First-principles data

r²SCAN run on BeTiO3 (R3c) (remark: the crystal is unstable) finished: energy released on reaction with ice = 0.75 eV per molecule
r²SCAN run on monoclinic aluminum niobium vanadium oxide Al₃NbV₂O₁₂ (C2/m) (remark: the crystal is unstable) finished: energy released on reaction with ice = 0.28 eV per molecule